Calculated properties

A Cr substitutional on Pb in rhombohedral Pb₂ZrTiO₆ (space group R3m, #160) (on the 3a site with 9 O neighbours at a mean 2.77 Å) was studied in G₀W₀@r2SCAN + r2SCAN relaxation energies (remark: a lower state may be missing; less sure for a partly filled d or f shell; the host's gap is unsure; not converged with the cell's size; not checked against measurements), where its E(+4/+3) - E_VBM equals 0.43 eV.

Within DD-r2SCAN, a Ga vacancy next to a Mg substitutional on Ga in wurtzite GaN (space group P6₃mc, #186) (net spin 2 μB at charge +2 and 1 μB at charge +1) (remark: the same atoms are lower as another defect) is found to have an E(+2/+1) - E_VBM of 0.79 eV and an E_CBM - E(+2/+1) of 2.90 eV.

An O vacancy next to a C substitutional on O in α-Al₂O₃ (space group R3̄c, #167) (net spin 0 μB at charge +2 and 1 μB at charge +1, in a metastable form at charge +2) was studied in HISS (remark: this method missed its lab check), where its E(+2/+1) - E_VBM equals 3.17 eV and its E_CBM - E(+2/+1) equals 6.28 eV.

Within HSE, Ti on Hf's site next to interstitial N in monoclinic HfO2 (space group P21/c) (net spin 1 μB at charge -2 and 0 μB at charge -3, in a metastable form at charge -2) (remark: one charge is never the lowest (negative U); the same atoms are lower as another defect) is found to have an E(−2/−3) - E_VBM of 2.85 eV and an E_CBM - E(−2/−3) of 2.87 eV.

Within DD-RSH-CAM, Re on Zr's site in HfZrO4 (space group P21) (an ordered alloy) (remark: spin-orbit coupling matters here, and is left out; less sure for a partly filled d or f shell; an unsure finite-size correction) is found to have an E(−4/−5) - E_VBM of 5.69 eV and an E_CBM - E(−4/−5) of 1.03 eV.

Within HISS, an Ag substitutional on Si in 3C-SiC (space group F4̄3m, #216) (net spin 2 μB at charge +1 and 3 μB at charge 0) (remark: this method missed its lab check) is found to have an E(+1/0) - E_VBM of 0.51 eV and a donor ionization energy (+1/0) of 2.24 eV.

Within G₀W₀@r2SCAN + r2SCAN relaxation energies, Au on In's site in InAl7N8 (space group Cm) (an ordered alloy) (remark: spin-orbit coupling matters here, and is left out; less sure for a partly filled d or f shell; the host's gap may be too narrow; not converged with the cell's size; not checked against measurements) is found to have an E(−1/−2) - E_VBM of 2.95 eV.

Pb on N's site in free-standing monolayer h-BN was studied in dielectric-dependent range-separated hybrid r2SCAN (remark: such values missed their lab check), where its E(+2/+1) - E_VBM equals -0.12 eV, its vacuum-referenced (+2/+1) charge transition level equals -7.96 eV, its E(+1/0) - E_VBM equals 2.72 eV, its vacuum-referenced (+1/0) charge transition level equals -5.13 eV, its acceptor ionization energy (0/−1) equals 5.23 eV and its vacuum-referenced (0/-1) charge transition level equals -2.61 eV.

A Cu substitutional on Al in YAG (Y₃Al₅O₁₂) (space group Ia3̄d, #230) (on the 16a site with 6 O neighbours at a mean 1.92 Å) was studied in DD-RSH-CAM (remark: less sure for a partly filled d or f shell; the carriers may be the host's own; a charge may not be stable; the host's gap may be too wide; this method missed its lab check), where its E(+2/+1) - E_VBM equals 0.88 eV and its E_CBM - E(+2/+1) equals 7.20 eV.

B at an interstitial site in diamond (C) (net spin 0 μB at charge -1 and 1 μB at charge -2, in a metastable form at charge -1) was studied in r²SCAN (remark: the same atoms are lower as another defect; one charge would lose its carrier to a band; this method missed its lab check), where its E(−1/−2) - E_VBM equals 4.38 eV and its E_CBM - E(−1/−2) equals -0.03 eV.

Within r²SCAN, a Fe substitutional on Ga next to a Be substitutional on Ga in monoclinic Ga₂O₃ (in its lowest form at each charge) (remark: not checked against measurements) is found to have an acceptor ionization energy (0/−1) of 1.07 eV, a d(ET − EV)/dp, 0/-1 level of 7 meV/GPa and a pressure coefficient of the depth of the (0/-1) charge transition level below the conduction band edge of 38 meV/GPa.

A Pd substitutional on Nb in ferroelectric LiNbO₃ was studied in DD-RSH-CAM (remark: less sure for a partly filled d or f shell), where its E(+4/+2) - E_VBM equals 1.97 eV, its E_CBM - E(+4/+2) equals 4.22 eV, its E(−1/−3) - E_VBM equals 3.30 eV, its E_CBM - E(−1/−3) equals 2.89 eV, its E(−3/−4) - E_VBM equals 5.36 eV and its E_CBM - E(−3/−4) equals 0.83 eV.